First-principles data

Crystal, Symmetry, Theory, Magnetic moment [μB/atom]
trigonal YCuTe2 (yttrium copper telluride), "P3m1, No. 156", DFT-HSE06, 0.00
orthorhombic BaSrCu4O8 (barium strontium copper oxide), "Cmmm, No. 65", DFT-HSE06, 0.00